Computed values

## IrGe (Pnma)
vdW-DF results
density of states N(E) averaged over approximately EF ± 0.4 eV: 0.505 states/eV per atom

## NiPt2Zn (P4/mmm, #123)
DFT (LDA) results
density of states N(E) averaged over approximately EF ± 0.4 eV: 0.989 states/eV per atom